At the r²SCAN level, Ti5N6 (Cmme) shows a density of 4.83 g/cm³, an energy above competing phases of 56 meV/atom, a cohesive energy of 6.49 eV/atom and a states at Fermi level of 0.21 per eV per atom.